Calculated properties

CaLa3Y2Se6 (space group C2/m) by r²SCAN+rVV10 → absorption of a small sphere in water (400 to 700 nm) 31 μm²/μm³, absorption of a small sphere in water (700 to 1350 nm) 22 μm²/μm³
cesium chromium tin oxide CsCr2SnO8 (space group C2/m, #12) by HSE06 hybrid DFT → sizes of the largest moments within atomic spheres (Cr) 0.45 μB
lanthanum silver tin germanide La3Ag4Sn2Ge2 (space group Immm, #71) by r2SCAN meta-GGA → states at the Fermi level 0.25 per eV per atom
zirconium titanium platinum antimonide Zr2TiPt4Sb4 (space group I-42m, #121) by r²SCAN shifted to the HSE06 gap → refractive index at long wavelengths 3.89, electronic permittivity 15.1, refractive index at 589 nm 5.45, birefringence at long wavelengths 0.069, birefringence at 589 nm 0.304, onset of direct absorption at 1 per μm 1.98 eV